amorphous hafnium lanthanum zirconium oxynitride (Hf0.39La0.31Zr0.3O0.961N0.589) by r2SCAN (remark: a learned potential made the glass) -> static dielectric constant ε0 25.369